Compound	Case	Functional	Remark	Result
a Si dangling bond (backed by two Si and one Ge) near the interface of HfO2/SiO2 on Si0.75Ge0.25(001) strained to Si	0.4 Å into the Si0.75Ge0.25 from interface 1, the upper (001) face of Si0.75Ge0.25 against SiO2, total charge 0, reaction: Si• + HCl → Si-Cl + H	HISS	one path at one site in one model; the released atom ends up bonded, not free; an end point may not be fully relaxed; not checked against measurements	initial-state energy relative to the isolated neutral dangling bond and gas-phase HCl -0.48 eV; E$_{TS}$ − E(DB⁰) − E(HCl, gas) 0.95 eV
threefold-coordinated Ga atom with one dangling bond and three As neighbours, near the interface between HfO$_{2}$ and GaAs(110)	1.0 Å into the GaAs from interface 2, the lower (110) face of GaAs against HfO2, total charge 0, reaction: Ga• + HCl → Ga-Cl + H	RPBE	one path at one site in one model; the released atom ends up bonded, not free; not checked against measurements	initial-state energy relative to the isolated neutral dangling bond and gas-phase HCl 1.91 eV; E$_{TS}$ − E(DB⁰) − E(HCl, gas) 2.09 eV; energy of the final state with respect to the neutral dangling bond plus free HCl 1.07 eV